Simulation summary

We ran r2SCAN with the RPA's correction on a neutral V_N center in Ti8C2N3 (No. 12) and found that its RPA-corrected E_f(V_N) is 4.12 eV. We ran r2SCAN meta-GGA on the (010) surface of CaGe (Cmcm) and found that its surface energy per unit area is 0.53 J m⁻².